First-principles data

Within r2SCAN, AgAsS2 (Cc) is found to have a heat of formation of -0.15 eV per atom.

Within r2SCAN, CdSbO2Cl (P21/m) is found to have a calculated minimum direct band gap with spin-orbit coupling of 2.98 eV.

Within r2SCAN, Ba4Au3Ga (Pmm2) is found to have a colour parameter L* of 74, an a* value of 0.00, a CIELAB b* (+ yellow, − blue) of 16 and a colour coordinate C* (CIELAB) of 16.

Within r2SCAN, Zr₃BN (Cmcm, No. 63) is found to have an average imaginary part of the interband relative permittivity (800–2500 nm) of 32.